Calculated properties

- monoclinic MgGeO2 in C2/m, #12, at 10 GPa: DFT (LDA) hole eff. mass (directional harmonic avg.) 0.606 mₑ